Simulation summary

We ran HSE06 hybrid DFT on BeAl2Se4 (Fd-3m) (window: 330 500) and found that its wavenumber of the most intense Raman band in the 330–500 cm⁻¹ region at the HSE06 level is 418 cm-1, its HSE06-calculated scattering efficiency S of the strongest Raman band in the 330–500 cm⁻¹ region is 81.5 10⁻⁹ per cm and steradian, its sum of HSE06 scattering efficiencies of all Raman peaks from 330 to 500 cm⁻¹ excluding longitudinal optical phonons is 81.5 10⁻⁹ per cm and steradian, its integrated intensity of the strongest Raman peak between 330 and 500 cm⁻¹ relative to the whole spectrum (HSE06) is 23 % and its frequency of the highest optical mode at Γ calculated with the HSE06 hybrid functional, neglecting LO–TO splitting is 466 cm-1.